{"compound": "Rh2CuGa", "space_group": "Fm-3m", "method": "r²SCAN-L", "calculated E_gap [eV]": 0.00}
{"compound": "RuCu2", "space_group": "Immm", "method": "WC", "calculated E_gap [eV]": 0.00}